Calculated properties

r2SCAN+rVV10 gives C10H8BCl2N2 (P-1) a field gradient Vzz (B) of 0.71 ×10²¹ V/m², a field gradient's asymmetry (B) of 0.88, a quadrupole coupling size (B) of 0.694 MHz and a highest NQR line (B) of 0.390 MHz. r2SCAN predicts that GaIrTi6 (Pm-3) has a field gradient Vzz (Ti) of -4.59 ×10²¹ V/m², a field gradient's asymmetry (Ti) of 0.96, a quadrupole coupling size (Ti) of 27.4 MHz, a highest NQR line (Ti) of 5.29 MHz, a field gradient Vzz (Ir) of 0.00 ×10²¹ V/m² and a field gradient Vzz (Ga) of 0.00 ×10²¹ V/m². r2SCAN predicts that CsC6 (P63/mmc) has a field gradient Vzz (Cs) of -19.7 ×10²¹ V/m², a field gradient's asymmetry (Cs) of 0.00, a quadrupole coupling size (Cs) of 1.63 MHz, a highest NQR line (Cs) of 0.350 MHz, a field gradient Vzz (C) of 1.40 ×10²¹ V/m² and a field gradient's asymmetry (C) of 0.00. r2SCAN+rVV10 gives ScCsGeCl6 (P312) a field gradient Vzz (Cl) of -6.17 ×10²¹ V/m², a field gradient's asymmetry (Cl) of 0.53, a quadrupole coupling size (Cl) of 12.2 MHz and a highest NQR line (Cl) of 6.37 MHz.